Calculated properties

Within r²SCAN+rVV10, the band of the bend of OH bonded to Al and Si (one mode per cell) at the reacting site after the step O-SiMe3* + AlCl3 → O-AlCl2* + SiMe3Cl (earlier: SiMe3(NMe2) binds at O-H and loses NMe2 as HNMe2) on α-cristobalite SiO2(101) surface with 4.9 single silanol groups per nm² (supercell cross-section 1.6 nm²) (remark: not checked against measurements; the product may have lower forms) is found to have an IR intensity per cell with the field normal to the surface of 90 km/mol.